| formula | case | theory | remark | quadrupole coupling C_Q of ¹⁷O [MHz] |
|---|---|---|---|---|
| InGaZnO4 with an amorphous structure | O atom (bonded to 1 In and 2 Ga; 3.51 Å from the defect) at an O vacancy holding two H (charge +2; as one H on metal and a hydroxyl; the missing O was bonded to 2 In and 1 Zn; nearest metals In at 2.0 Å, In at 2.3 Å, Zn at 2.7 Å, Ga at 3.4 Å and Ga at 3.6 Å) | HSE06 on r²SCAN geometries | such values missed their lab check; a learned potential made the glass; the structure isn't a minimum in HSE06 | -3.39 |